Compound; Symmetry; Case; Theory; Remark; Maximum spin magnetic moment on a single atom [Bohr magnetons]
Ba3Ti2S6; I4/mmm, #139; -; HSE06; -; 0.783
Cd2Mn3SSe4; R3m; on the lattice of Cd2Zn3SSe4; r²SCAN; -; 4.470
CrSnO4; Cmmm, #65; -; HSE06; -; 1.817
Mn4S3Te; Cm, #8; -; r²SCAN; not the ground state; 4.550